compound	symmetry	system	theory	result
AgCu	I4_1/amd	-	r²SCAN	ρλ figure of merit for basal-plane transport 7.599 10⁻¹⁶ Ω m²; out-of-plane (c-axis) ρλ product 7.523 10⁻¹⁶ Ω m²
Ti4AuCu	P4/mmm	-	GGA-PBEsol	ρλ figure of merit for basal-plane transport 15.50 10⁻¹⁶ Ω m²; out-of-plane (c-axis) ρλ product 20.76 10⁻¹⁶ Ω m²; Poisson's ratio (Hill) 0.332; polycrystalline longitudinal sound velocity 5.185 km/s; vt (polycrystal) 2.599 km/s; θD from elastic constants 346.7 K
Sr2PdAl	R3m	-	r²SCAN	ρλ figure of merit for basal-plane transport 15.35 10⁻¹⁶ Ω m²; out-of-plane (c-axis) ρλ product 25.32 10⁻¹⁶ Ω m²
α-diplatinum silicide	-	-1% uniaxial strain along [001]	r²SCAN	ρλ figure of merit for basal-plane transport 17.00 10⁻¹⁶ Ω m²; out-of-plane (c-axis) ρλ product 6.091 10⁻¹⁶ Ω m²; E_strained − E_unstrained 1.021 meV per atom; uniaxial tensile stress (negative in compression) -1.983 GPa